Calculated properties

GaN (wurtzite), Lu content 33.3% of cation sites, (0001) film, +2% epitaxial strain, one Ga32Lu16N48 SQS supercell / DFT-LDA (remark: not checked against measurements) / unit-cell parameter a: 3.394 Å / unit-cell parameter c: 5.097 Å
wurtzite GaN with Be on 4.17% of the cation sites and Hf on 4.17% of the cation sites, stress-free, one quasi-random Ga44Be2Hf2N48 cell / r2SCAN meta-GGA (remark: not checked against measurements) / unit-cell parameter a: 3.187 Å / unit-cell parameter c: 5.174 Å
layered hexagonal (held flat) Zn0.67Mg0.33O with Al on 8.33% of the cation sites and compensating vacancies on 4.17% of the cation sites, stress-free, one quasi-random Zn26Mg16Al4O48 cell / DFT (PBEsol) (remark: not checked against measurements) / unit-cell parameter a: 3.418 Å / unit-cell parameter c: 4.333 Å
SrTiO3 in the perovskite structure with 2 Ba and 2 Zr substituting for Sr and Ti, respectively, per 8 f.u., one SQS supercell, zero stress, Cc symmetry, apc ≤ bpc ≤ cpc / r²SCAN+rVV10 (remark: not checked against measurements) / cell parameter a: 3.974 Å / unit cell parameter b: 3.974 Å / c-axis length: 4.001 Å / volume per f.u.: 63.20 Å³ / mean interoctahedral B–X–B bond angle: 167.6 deg / max(abs(α − 90°), abs(β − 90°), abs(γ − 90°)): 0.2 deg